Simulation summary

Q: What does GGA-PBE give for LaPd₂Sb₂ [P4/nmm] ([110]–[001] shear strain: +3.38%) (remark: doubtful: the cells may differ in a second way, such as a distortion that only some of them made, so their differences needn't come from the stated change)?
A: The density of states within about 0.2 eV of the Fermi energy is 0.411 states/eV per atom, the strain energy per atom is 1.330 meV atom⁻¹ and the shear stress is 0.810 GPa.

Task: estimate the r²SCAN result for Pd₃Au [I4/mmm].
Answer: density of states within about 0.2 eV of the Fermi energy 1.276 states/eV per atom

Task: estimate the GGA-PBE result for Co₂Ni₂GeSi₃ [Pm] (in the unit cell of Pt₂Ni₂GeSi₃).
Answer: density of states within about 0.2 eV of the Fermi energy 0.422 states/eV per atom

Q: What does PBE+SOC give for Ag₂PdSn [Pm] (biaxial ε∥ = +2%, (001) plane)?
A: The density of states within about 0.2 eV of the Fermi energy is 0.397 states/eV per atom.

Task: estimate the WC result for RuO2 [P42/mnm] (at 4.5 GPa).
Answer: density of states within about 0.2 eV of the Fermi energy 0.571 states/eV per atom

Task: estimate the MS2 result for NiFe [R3̄m].
Answer: density of states within about 0.2 eV of the Fermi energy 0.868 states/eV per atom, average electron speed at the Fermi level 3.741 10⁵ m/s, spin polarization near the Fermi level -65.24 % and highest spin moment of any atom 2.670 μ_B
In the lab, Fe0.5Ni0.5 (alloy, Fm-3m) shows an ordered moment of 2.6 μB (for Fe, neutron diffraction and magnetometry).

Task: estimate the revPBE result for HgRuP₂ [R3m].
Answer: density of states within about 0.2 eV of the Fermi energy 0.764 states/eV per atom and average electron speed at the Fermi level 3.856 10⁵ m/s

Task: estimate the r²SCAN result for CoPt₃GeSi₃ [Pm].
Answer: density of states within about 0.2 eV of the Fermi energy 0.281 states/eV per atom

Q: What does LDA give for Nb₄TiCN₄ [R3m]?
A: The density of states within about 0.2 eV of the Fermi energy is 0.444 states/eV per atom.

Q: What does GFN1-xTB (tight binding) give for titanium(IV) sulfide (TiS₂) [P3̄m1] (remark: doubtful: it relaxed to a cell whose proportions differ from the given one's by over 8%)?
A: The density of states within about 0.2 eV of the Fermi energy is 0.349 states/eV per atom and the average electron speed at the Fermi level is 1.012 10⁵ m/s.

Task: estimate the GFN1-xTB (tight binding) result for SnSi₃C₂Ge₂ [Cmm2] (under 5 GPa pressure).
Answer: density of states within about 0.2 eV of the Fermi energy 0.249 states/eV per atom

Q: What does GGA-PBEsol give for Fe₂Co₃Pd₃ [Fmmm]?
A: The density of states within about 0.2 eV of the Fermi energy is 0.829 states/eV per atom, the spin polarization near the Fermi level is -67.74 %, the modulus of rigidity (Hill average) is 97.58 GPa, the VRH Young's modulus is 253.0 GPa and the highest spin moment of any atom is 2.902 μ_B.

Task: estimate the GGA-PBE result for Ag6AlBi [Pmm2].
Answer: density of states within about 0.2 eV of the Fermi energy 0.284 states/eV per atom

Task: estimate the rev-vdW-DF2 result for TiPdTe₂S₂ [P2/m].
Answer: density of states within about 0.2 eV of the Fermi energy 0.480 states/eV per atom

Task: estimate the GGA-PBEsol result for NiAg₂Cu₄ [I4mm] (under 8 GPa pressure).
Answer: density of states within about 0.2 eV of the Fermi energy 0.341 states/eV per atom

Task: estimate the LDA (VWN) result for WBiI [P-6m2].
Answer: density of states within about 0.2 eV of the Fermi energy 0.979 states/eV per atom

Q: What does GGA-PBE give for bcc iron?
A: The density of states within about 0.2 eV of the Fermi energy is 1.008 states/eV per atom, the average electron speed at the Fermi level is 3.756 10⁵ m/s, the spin polarization near the Fermi level is 41.47 % and the highest spin moment of any atom is 2.310 μ_B.
When it is measured, the ordered moment is 2.18 μB (for Fe, net of 3d and 4s parts, neutron diffraction).

Q: What does GGA-PBE give for Li₂NiAlO₄ [C2/m] (biaxial ε∥ = +3%, (001) plane)?
A: The density of states within about 0.2 eV of the Fermi energy is 0.177 states/eV per atom, the spin polarization near the Fermi level is 99.98 % and the highest spin moment of any atom is 0.757 μ_B.

Task: estimate the GGA-PBEsol result for Fe₄CoNi₃ [P4mm] ((100) in-plane biaxial strain of +2.4%, no out-of-plane cell relaxation).
Answer: density of states within about 0.2 eV of the Fermi energy 1.026 states/eV per atom, spin polarization near the Fermi level -53.07 %, highest spin moment of any atom 2.577 μ_B, strain energy per atom 17.05 meV atom⁻¹ and avg. in-plane stress (+ = tension) 10.46 GPa

Q: What does LDA give for a two-dimensional crystal of Cu₂Sb₂Se₅?
A: The density of states within about 0.2 eV of the Fermi energy is 0.626 states/eV per atom.

Q: What does SCAN give for Sr₂TiNbO₆ [P4/mmm] (biaxial ε∥ = +2.4%, (110) plane)?
A: The density of states within about 0.2 eV of the Fermi energy is 0.225 states/eV per atom.

Task: estimate the GGA-PBE result for SrScSn₂Si₂ [Amm2] ((001) in-plane biaxial strain of -1.5%, no out-of-plane cell relaxation).
Answer: density of states within about 0.2 eV of the Fermi energy 0.434 states/eV per atom

Task: estimate the PBE+D3 result for D03 LaMg₃.
Answer: density of states within about 0.2 eV of the Fermi energy 0.515 states/eV per atom and average electron speed at the Fermi level 5.425 10⁵ m/s

Task: estimate the optB88-vdW result for NaLaRu2O6 [P4/mmm].
Answer: density of states within about 0.2 eV of the Fermi energy 0.692 states/eV per atom, spin polarization near the Fermi level 8.81 % and highest spin moment of any atom 0.238 μ_B

Task: estimate the GGA-PBEsol result for ReMoO₆ [P4mm] (in the unit cell of WMoO₆).
Answer: density of states within about 0.2 eV of the Fermi energy 0.197 states/eV per atom

Task: estimate the GGA-PBE result for BaSrZrNbO₆ [P4mm] (biaxial ε∥ = +2.4%, (100) plane).
Answer: density of states within about 0.2 eV of the Fermi energy 0.250 states/eV per atom, strain energy per atom 15.60 meV atom⁻¹ and avg. in-plane stress (+ = tension) 7.233 GPa

Task: estimate the GGA-PBEsol result for HfMoNb2N4 [Pmm2] (on the lattice of HfZrNb2N4).
Answer: density of states within about 0.2 eV of the Fermi energy 0.219 states/eV per atom

Q: What does GGA-PBE give for Nb₂S₅ [I4/mmm] (under 2 GPa pressure)?
A: The density of states within about 0.2 eV of the Fermi energy is 0.431 states/eV per atom.

Q: What does vdW-DF give for CoPd [P4/mmm]?
A: The density of states within about 0.2 eV of the Fermi energy is 1.229 states/eV per atom, the average electron speed at the Fermi level is 3.280 10⁵ m/s, the spin polarization near the Fermi level is -78.51 % and the highest spin moment of any atom is 1.847 μ_B.
Measurements on CoPd (phase not stated) find an ordered moment of 2 μB (for Co, neutron diffraction).

Task: estimate the revPBE result for Au₃Ag₂Cu₂Al₂ [P3m1] (in the unit cell of Au₃Ag₂Cu₂In₂).
Answer: density of states within about 0.2 eV of the Fermi energy 0.291 states/eV per atom

Task: estimate the PBE+D3(BJ) result for LiAg₂ [P3̄m1].
Answer: density of states within about 0.2 eV of the Fermi energy 0.279 states/eV per atom and average electron speed at the Fermi level 11.17 10⁵ m/s

Task: estimate the GGA-PBEsol result for Ti₄CN₃ [C2/m] (biaxial ε∥ = +1%, (010) plane).
Answer: density of states within about 0.2 eV of the Fermi energy 0.379 states/eV per atom